First-principles data

amorphous InGaZnO4 cooled from the melt at 3 K/ps, O atom (bonded to 2 Ga and 1 Zn; 3.94 Å from the defect) at an O vacancy (charge +2; the missing O was bonded to 1 In, 1 Ga and 2 Zn; nearest metals Zn at 2.1 Å, Zn at 2.2 Å, Ga at 2.2 Å, In at 2.3 Å and Ga at 2.9 Å) / r²SCAN (remark: such values missed their lab check; a learned potential made the glass) / quadrupole coupling C_Q of ¹⁷O: -4.53 MHz / field-gradient asymmetry η: 0.67